First-principles data

amorphous InGaZnO4 (a-InGaZnO4), O atom (neighbours Ga at 1.88 Å (which has 3 O), Ga at 1.90 Å (4 O), Ga at 1.98 Å (5 O), In at 2.63 Å (6 O); 3.23 Å from the defect) at an O vacancy (charge +1; the missing O was bonded to 1 Ga and 3 Zn; nearest metals Ga at 1.6 Å, Zn at 2.0 Å, Zn at 2.7 Å, Zn at 2.8 Å and Ga at 3.6 Å); HSE06 on r2SCAN geometries (remark: not checked against measurements; a learned potential made the glass; this form is never the stable one in HSE06); ¹⁷O isotropic hyperfine coupling constant: -21.3 MHz; ¹⁷O hyperfine principal value (smallest in magnitude): -9.3 MHz; oxygen-17 principal hyperfine parameter A of intermediate magnitude: -9.8 MHz; largest-magnitude ¹⁷O A-tensor principal component: -44.9 MHz